r²SCAN+rVV10 gives ScAl4Bi4 (Pm) a theoretical density of 7.33 g/cm3, an energy above the lowest-energy combination of other phases of 67 meV/atom, a cohesive energy per atom of 3.41 eV/atom and a density of states at the Fermi level of 0.35 per eV per atom.
Measurements on Ga2O (phase not stated) find a density of 4.77 g/cm³. DFT-r2SCAN predicts that Ga2O (P2_1/c) has a theoretical density of 5.39 g/cm3, an energy above the lowest-energy combination of other phases of 45 meV/atom, a cohesive energy per atom of 3.97 eV/atom and a density of states at the Fermi level of 0.10 per eV per atom.
r²SCAN+rVV10 predicts that WSbO5 (Cc) has a theoretical density of 7.34 g/cm3, an energy above the lowest-energy combination of other phases of 32 meV/atom and a cohesive energy per atom of 5.61 eV/atom.
DFT-r2SCAN gives Ca2ZrO3 (C2/m) a theoretical density of 4.36 g/cm3, an energy above the lowest-energy combination of other phases of 61 meV/atom, a cohesive energy per atom of 6.12 eV/atom and a density of states at the Fermi level of 0.12 per eV per atom.
r²SCAN+U+rVV10 gives CrVF7 (P-1) a theoretical density of 3.52 g/cm3 and an energy above the lowest-energy combination of other phases of 8 meV/atom.
r²SCAN+U gives ordered In1.5Al0.5O3 (R-3) (spin polarization neglected) a theoretical density of 6.56 g/cm3.
r²SCAN+rVV10 gives SnC (P21/m) a theoretical density of 4.86 g/cm3, an energy above the lowest-energy combination of other phases of 65 meV/atom, a cohesive energy per atom of 5.52 eV/atom and a density of states at the Fermi level of 0.08 per eV per atom.
r²SCAN+U+rVV10 gives AgMnSbO4F2 (P2_1/c) a theoretical density of 5.88 g/cm3 and an energy above the lowest-energy combination of other phases of 7 meV/atom.
r²SCAN+U gives Ru2VO5 (Pm) a theoretical density of 6.20 g/cm3, an energy above the lowest-energy combination of other phases of 260 meV/atom and a density of states at the Fermi level of 0.11 per eV per atom.
r²SCAN+rVV10 predicts that MgGeAs2 (P3m1) has a theoretical density of 4.37 g/cm3, an energy above the lowest-energy combination of other phases of 219 meV/atom, a cohesive energy per atom of 3.14 eV/atom and a density of states at the Fermi level of 0.28 per eV per atom.
DFT-r2SCAN predicts that Li4MoO4 (Cmcm) has a theoretical density of 3.39 g/cm3, an energy above the lowest-energy combination of other phases of 139 meV/atom and a cohesive energy per atom of 4.60 eV/atom.
DFT-r2SCAN gives TiNi2Si2Bi (Pmn21) a theoretical density of 7.27 g/cm3, an energy above the lowest-energy combination of other phases of 98 meV/atom, a cohesive energy per atom of 4.77 eV/atom and a density of states at the Fermi level of 0.36 per eV per atom.
DFT-r2SCAN gives InZr3N5 (Cmcm) a theoretical density of 6.83 g/cm3, an energy above the lowest-energy combination of other phases of 90 meV/atom and a cohesive energy per atom of 6.16 eV/atom.
DFT-r2SCAN predicts that Sr3GaO2 (Pnma) has a theoretical density of 4.37 g/cm3, an energy above the lowest-energy combination of other phases of 204 meV/atom, a cohesive energy per atom of 4.26 eV/atom and a density of states at the Fermi level of 0.12 per eV per atom.
DFT-r2SCAN predicts that BaAuInO4 (P-4) has a theoretical density of 7.63 g/cm3, an energy above the lowest-energy combination of other phases of 74 meV/atom and a cohesive energy per atom of 4.37 eV/atom.
r²SCAN+rVV10 gives SbSiTe4 (P3) a theoretical density of 5.64 g/cm3, an energy above the lowest-energy combination of other phases of 22 meV/atom, a cohesive energy per atom of 3.03 eV/atom and a density of states at the Fermi level of 0.08 per eV per atom.
r²SCAN+D4 gives CsV3Se2S (P2_1/m) a theoretical density of 4.66 g/cm3, an energy above the lowest-energy combination of other phases of 46 meV/atom and a density of states at the Fermi level of 0.24 per eV per atom.
DFT-r2SCAN gives TlYNbO2 (Cm) a theoretical density of 7.93 g/cm3, an energy above the lowest-energy combination of other phases of 135 meV/atom, a cohesive energy per atom of 5.91 eV/atom and a density of states at the Fermi level of 0.28 per eV per atom.
r²SCAN+U predicts that SrMnO2(SO4) (P-1) has a theoretical density of 4.05 g/cm3 and an energy above the lowest-energy combination of other phases of 193 meV/atom.
DFT-r2SCAN predicts that Ca3AsP (R3c) has a theoretical density of 2.51 g/cm3, an energy above the lowest-energy combination of other phases of 38 meV/atom and a cohesive energy per atom of 3.82 eV/atom.
DFT-r2SCAN predicts that YTi4N5 (R-3m) has a theoretical density of 5.64 g/cm3, an energy above the lowest-energy combination of other phases of 81 meV/atom, a cohesive energy per atom of 6.55 eV/atom and a density of states at the Fermi level of 0.38 per eV per atom.
DFT-r2SCAN gives BaGa2GeTe5 (I-4) a theoretical density of 4.67 g/cm3, an energy above the lowest-energy combination of other phases of 125 meV/atom and a cohesive energy per atom of 3.18 eV/atom.
r²SCAN+rVV10 gives Nb2MoTe4 (P4/m) a theoretical density of 5.85 g/cm3, an energy above the lowest-energy combination of other phases of 136 meV/atom, a cohesive energy per atom of 4.56 eV/atom and a density of states at the Fermi level of 0.38 per eV per atom.
DFT-r2SCAN gives antiperovskite Mn3RhN a theoretical density of 7.73 g/cm3, an energy above the lowest-energy combination of other phases of -20 meV/atom, a cohesive energy per atom of 4.50 eV/atom and a density of states at the Fermi level of 0.39 per eV per atom.
DFT-r2SCAN gives Ti3RuIr (I4mm) a theoretical density of 9.72 g/cm3, a cohesive energy per atom of 6.27 eV/atom and a density of states at the Fermi level of 0.357 per eV per atom.
DFT-r2SCAN gives MnAlB4 (P6/mmm) a theoretical density of 4.14 g/cm3, an energy above the lowest-energy combination of other phases of 25 meV/atom, a cohesive energy per atom of 5.45 eV/atom and a density of states at the Fermi level of 0.19 per eV per atom.
DFT-r2SCAN predicts that AgRuTaO5 (Pc) has a theoretical density of 8.20 g/cm3, an energy above the lowest-energy combination of other phases of 45 meV/atom, a cohesive energy per atom of 5.71 eV/atom and a density of states at the Fermi level of 0.08 per eV per atom.
DFT-r2SCAN gives PrAuSbAs (P4/nmm) a theoretical density of 9.29 g/cm3, an energy above the lowest-energy combination of other phases of 76 meV/atom and a density of states at the Fermi level of 0.14 per eV per atom.
DFT-r2SCAN predicts that AlO(NO3) (P21) has a theoretical density of 1.90 g/cm3, an energy above the lowest-energy combination of other phases of 45 meV/atom and a cohesive energy per atom of 4.72 eV/atom.
In the lab, NbGe2 (CrSi2 type, P6222) shows a density of 8.2 g/cm³ (x-ray density). DFT-r2SCAN gives NbGe2 (Cmcm) (spin polarization neglected) a theoretical density of 7.87 g/cm3, a cohesive energy per atom of 4.91 eV/atom and a density of states at the Fermi level of 0.505 per eV per atom.
r²SCAN+rVV10 predicts that Sc2SbTe5 (C2/m) has a theoretical density of 5.63 g/cm3, an energy above the lowest-energy combination of other phases of 19 meV/atom and a cohesive energy per atom of 3.89 eV/atom.
DFT-r2SCAN gives ScFeP (Pnma) a theoretical density of 5.05 g/cm3, an energy above the lowest-energy combination of other phases of 63 meV/atom, a cohesive energy per atom of 5.09 eV/atom and a density of states at the Fermi level of 0.19 per eV per atom.